Calculated properties

According to r2SCAN+rVV10, Ca(111) on LiF(001) (rock salt structure) (remark: this method failed a lab check: a work of adhesion's change between two substrates) has an ideal work of separation (W_sep) of 0.130 J/m2, an adhesion energy W_ad (capped at twice the metal's surface energy) of 0.135 J/m2 and a Young contact angle θ_Y of 140 degrees.
According to r2SCAN+rVV10, P63/mmc Tb(0001) on P63mc AlN(0001)B, fit 2 (remark: this method failed a lab check: work of separation) has a separation work of 3.61 J/m2.
At the HSE06 with spin–orbit coupling level, the In₀.₃₁₂₅Al₀.₆₈₇₅Sb/In₀.₂₅Al₀.₄₃₇₅Ga₀.₃₁₂₅As₀.₀₆₂₅Sb₀.₉₃₇₅ interface on a (001) In₀.₆₂₅Al₀.₃₇₅Sb substrate shows a conduction band discontinuity ΔE_c (positive if higher in In₀.₂₅Al₀.₄₃₇₅Ga₀.₃₁₂₅As₀.₀₆₂₅Sb₀.₉₃₇₅) of -0.397 eV, a valence band discontinuity ΔE_v (positive if higher in In₀.₃₁₂₅Al₀.₆₈₇₅Sb) of -0.139 eV, a theoretical energy gap of In₀.₃₁₂₅Al₀.₆₈₇₅Sb of 1.13 eV and a theoretical energy gap of In₀.₂₅Al₀.₄₃₇₅Ga₀.₃₁₂₅As₀.₀₆₂₅Sb₀.₉₃₇₅ of 0.597 eV.
At the r2SCAN+rVV10 with HSE06 band edges level, the CoPt(100) [P4/mmm]/C(100) [Fd-3m] interface (remark: this method failed a lab check: a barrier's change between two metals on one substrate) shows a Schottky barrier height for electrons of 4.45 eV and a Schottky barrier height for holes of 0.852 eV.